Calculated properties

Cu3Au-type Cu3Pd, bismuth at the palladium position (BiPd), 1 of 8 replaced
functional: DFT-HSE06
ΔE_sub: 1.1 eV

ordered In0.5Ga0.5S0.5Se0.5 [C2/m, #12], lead at the gallium position (PbGa), 1 of 6 replaced
functional: HSE06+D3(BJ)
remark: doubtful: it includes the strain energy of another functional's geometry
ΔE_sub: 1.1 eV

1T-PtSe2 [P-3m1, #164], iridium at the platinum position (IrPt), 1 of 18 replaced
functional: vdW-DF-cx
remark: doubtful: it includes the strain energy of another functional's geometry
ΔE_sub: -0.2 eV

cubic perovskite KO3Ta, iridium at the tantalum position (IrTa), 1 of 7 replaced
functional: DFT-HSE06
remark: doubtful: it includes the strain energy of another functional's geometry
ΔE_sub: 9.4 eV

Al2O3 [Pbcn, #60], indium at the aluminum position (InAl), 1 of 16 replaced
functional: MACE-MPA-0 (machine-learned potential)
ΔE_sub: 4.5 eV

rock-salt MgO, sodium at the magnesium position (NaMg), 1 of 16 replaced
functional: vdW-DF-C09
remark: doubtful: it includes the strain energy of another functional's geometry
ΔE_sub: 4.5 eV

Au3P7Sn [P21/m, #11], aluminum at the tin position (AlSn), 1 of 4 replaced
functional: DFT-r2SCAN
ΔE_sub: -1.0 eV

IrRh4 [R-3m, #166], silver at the rhodium position (AgRh) (next to 3 Ir and 9 Rh), 1 of 28 replaced
functional: optPBE-vdW
remark: doubtful: it includes the strain energy of another functional's geometry
ΔE_sub: 1.2 eV

GeO8Zr3 [I-42m, #121], rhenium at the zirconium position (ReZr) (4-fold site), 1 of 12 replaced
functional: DFT-PBEsol
ΔE_sub: 8.4 eV

Zr6CI12 [R-3], Te substituting for I (3-fold site), 1 in 24
functional: DFT-r2SCAN
ΔE_sub: 0.4 eV

CoGaSn [F-43m], Al substituting for Ga, 1 in 8
functional: PET-MAD-S 1.6 (machine-learned potential)
ΔE_sub: -0.4 eV

At4Au2Zn [P-42m, #111], magnesium at the gold position (MgAu), 1 of 8 replaced
functional: DFT-r2SCAN
ΔE_sub: -1.4 eV

Au2Ge3Sr2 [P21/m, #11], zinc at the germanium position (ZnGe) (9-fold site), 1 of 12 replaced
functional: DFT-PBEsol
ΔE_sub: 0.2 eV

S6SnZr2 [P-3m1, #164], tellurium at the sulfur position (TeS) (site 3 of 3), 1 of 24 replaced
functional: PET-OMat-S+D3(BJ) (machine-learned potential)
ΔE_sub: 1.3 eV

FeSi-type RuSi [P213], Lu substituting for Ru, 1 in 16
functional: PET-OMat-S+D3(BJ) (machine-learned potential)
ΔE_sub: 0.7 eV

hexagonal CW, cadmium at the tungsten position (CdW), 1 of 18 replaced
functional: DFT-PBEsol
ΔE_sub: 6.1 eV

GaAlPAs [Pmm2], Hg substituting for Al, 1 in 8
functional: DFT-r2SCAN
remark: doubtful
ΔE_sub: 2.5 eV

CuGa2AsSe2 [I-4m2], Br substituting for Se, 1 in 10
functional: mBEEF
remark: doubtful: it includes the strain energy of another functional's geometry
ΔE_sub: 1.1 eV

GaAlTe2 [P-6m2], Zn substituting for Ga, 1 in 8
functional: rVV10
remark: doubtful
ΔE_sub: 0.2 eV

rutile GeO2 [P42/mnm, #136], tantalum at the germanium position (TaGe), 1 of 16 replaced
functional: DFT-r2SCAN
remark: doubtful
ΔE_sub: -1.9 eV

AuLaSi [P-6m2, #187], strontium at the lanthanum position (SrLa), 1 of 8 replaced
functional: vdW-DF-cx
remark: doubtful: it includes the strain energy of another functional's geometry
ΔE_sub: 0.5 eV

NbW4Zr [F-43m, #216], tantalum at the zirconium position (TaZr), 1 of 4 replaced
functional: BLYP
remark: doubtful: it includes the strain energy of another functional's geometry
ΔE_sub: 0.8 eV

Ba2PN3 [P-1], Sr substituting for Ba (11-fold site), 1 in 12
functional: DFT-PBEsol
ΔE_sub: -0.2 eV

beta-Ge3N4 [P63/m, #176], lithium at the germanium position (LiGe), 1 of 18 replaced
functional: vdW-DF-cx
remark: doubtful: it includes the strain energy of another functional's geometry
ΔE_sub: 4.1 eV

HgZn3S3Te [P3m1], Se substituting for S (next to 3 Hg and 1 Zn), 1 in 12
functional: PBEsol+D3
remark: doubtful: it includes the strain energy of another functional's geometry
ΔE_sub: 0.4 eV

Ca5GaGe2 [I4/mcm], Si substituting for Ga, 1 in 4
functional: DFT (LDA)
remark: doubtful: it includes the strain energy of another functional's geometry
ΔE_sub: -0.3 eV

GeMgN2 [I-42d, #122], arsenic at the nitrogen position (AsN), 1 of 20 replaced
functional: DFT-PBEsol
ΔE_sub: 2.9 eV

C15 Co2Ti [Fd-3m, #227], iridium at the cobalt position (IrCo), 1 of 16 replaced
functional: SevenNet-0 (machine-learned potential)
ΔE_sub: -0.5 eV

Fe6Ga6Sc [C2/m, #12], silicon at the gallium position (SiGa) (site 2 of 3), 1 of 12 replaced
functional: PET-OMat-S (machine-learned potential)
ΔE_sub: -0.2 eV

B2 PdAl [Pm-3m], Na substituting for Pd, 1 in 16
functional: MS-PBEl
remark: doubtful: it includes the strain energy of another functional's geometry
ΔE_sub: 3.2 eV

I6Na2Tc [R-3, #148], selenium at the iodine position (SeI), 1 of 24 replaced
functional: PET-OMAD-S (machine-learned potential)
remark: doubtful: it includes the strain energy of another functional's geometry
ΔE_sub: 0.4 eV

Co2NiCuAl4 [Pmm2], Ir substituting for Co (site 1 of 2), 1 in 8
functional: DFT-PBEsol
ΔE_sub: -0.6 eV